First-principles data

the aqueous cleavage of the Si-O bond of Si(OH)2-O in the ring Si(OH)2O(Si(OH)2O) (a cluster model of strained SiO2) by OH⁻, 3 further explicit waters, etchant at 1 mol/L, associative path | DLPNO-CCSD(T)/CBS//B3LYP-D4 plus ωB97M-V/SMD solvation (remark: this method missed its lab check; the change with temperature is unreliable) | per-bond log10 TST rate (rate in s⁻¹) for 1 M etchant at T = 80 °C 5.5